First-principles data

[GLLB-SC] ZrSSe, two-dimensional crystal, both in-plane lattice constants changed by +3%: average electron effective mass = 0.61 mₑ
[GGA-PBEsol] trigonal Ga₃AlN₄ [No. 156], uniaxial strain ∥ [112̄0]: -2.25%: average electron effective mass = 0.21 mₑ
[GGA-PBEsol] monoclinic AlIn₇P₇As [No. 6], +1.5% biaxial strain parallel to (001): average electron effective mass = 0.05 mₑ
[GGA-PBE] β-Y₂Si₂O₇: average electron effective mass = 0.53 mₑ
[r²SCAN] Mg4Zn3O7 [R-3m], -1.5% uniaxial strain along [1-100]: average electron effective mass = 0.39 mₑ
[GGA-PBE] rhombohedral Bi₂LiNaO₆ [No. 146]: average electron effective mass = 0.40 mₑ
[r²SCAN] orthorhombic NbPb₂ScO₆ [No. 25] (remark: doubtful): average electron effective mass = 1.00 mₑ
[GGA-PBE] ScIn2Al2N5 [C2/m]: average electron effective mass = 0.20 mₑ
[PBEsol+D3(BJ)] monoclinic Al₃InMg₂O₈ [No. 8], under biaxial strain of -2.4% in the (100) plane, other dimensions fixed: average electron effective mass = 0.36 mₑ
[r2SCAN+rVV10] cubic ZrO₂, pressurized to 6 GPa: average electron effective mass = 0.81 mₑ
[PBE+D3(BJ)] monoclinic Zn₃MgO₄ [No. 8], uniaxial strain ∥ [001]: +1%: average electron effective mass = 0.21 mₑ
[r²SCAN] hexagonal NbInC₂ [No. 186]: average electron effective mass = 0.43 mₑ
[GGA-PBEsol] orthorhombic Ti₃ZrO₈ [No. 21], uniaxial strain ∥ [001]: +3%: average electron effective mass = 0.63 mₑ
[GGA-PBEsol] tetragonal SnMgPb₃S₅ [No. 107], +2% biaxial strain parallel to (100) (remark: doubtful: the gap is so narrow that the bands may be inverted): average electron effective mass = 0.25 mₑ
[GGA-PBEsol] cubic SnO₂ [No. 205], +1% biaxial strain parallel to (111) (remark: doubtful: the gap is so narrow that the bands may be inverted): average electron effective mass = 0.08 mₑ; vs lab value: unstrained SnO2 (P42/mnm): electron mass 0.3 m_e (density-of-states)
[GGA-PBE] CaCdF4 [P4/mmm], -0.8% biaxial strain in the (100) plane: average electron effective mass = 0.51 mₑ